Computed values

We ran r2SCAN-L on VWMoMn (P4$_2$/mmc, no. 131) and found that its DOS near E$_F$ (about ±0.2 eV) is 0.419 states/eV per atom.